First-principles data

Al4As3Sb in Amm2 (on the lattice of Ga4As3Sb) was studied in GFN1-xTB (tight binding), where its shear modulus (Hill average) equals 22.93 GPa, its Young's modulus (Hill average) equals 56.62 GPa, its Poisson's ratio (Hill average) equals 0.235, its longitudinal speed of sound in a polycrystal equals 4.214 km/s, its transverse speed of sound in a polycrystal equals 2.481 km/s and its elastic Debye temperature equals 278.8 K. A sheet of BiSb3Se6 (+1.5% biaxial strain in its plane) was studied in WC, where its ionization potential equals 5.74 eV. Within PBEsol, C49 hafnium disilicide is found to have a formation energy of -0.66 eV per atom. Within PBE, ScTi4Fe5Sn5 in R3m is found to have a largest spin moment on one atom of 1.740 μB. hafnium titanate (HfTiO4) in P-3m1 was studied in optB88-vdW, where its theoretical band gap equals 2.29 eV. Measurements on HfTiO4 (orthorhombic, Pbcn) find an optical gap of 3.42 eV (film, as deposited, indirect allowed transition, XPS Hf:Ti 0.48:0.52, optical absorption). Within PET-OMAD-S+D3(BJ) (machine-learned potential), Cd2ZnTe3 in I-4m2 (-1% uniaxial strain along [001]) (remark: without LO-TO splitting) is found to have a highest zone-center phonon frequency of 186 cm⁻¹. Within r2SCAN+D3(BJ), GeSiP2O in Cc is found to have a mean electron effective mass of 0.40 electron masses. GeSi5N8 in Pm was studied in PBEsol, where its theoretical band gap equals 3.90 eV. wurtzite copper(I) chloride (+1.6% uniaxial strain along [1-100], other dimensions held) was studied in PET-OMAD-S+D3(BJ) (machine-learned potential), where its lowest optical phonon at the zone centre (negative if imaginary) equals 22.28 cm⁻¹. Fe2CoNi in P4/mmm was studied in rev-vdW-DF2, where its net magnetic moment equals 1.76 μB per atom. TiZr2O6 in Immm (at 3 GPa) was studied in MACE-MPA-0 (machine-learned potential), where its lowest optical phonon at the zone centre (negative if imaginary) equals -128.7 cm⁻¹. Within PBEsol, NiPd in P-6m2 is found to have a transverse speed of sound in a polycrystal of 2.448 km/s and an elastic Debye temperature of 351.1 K.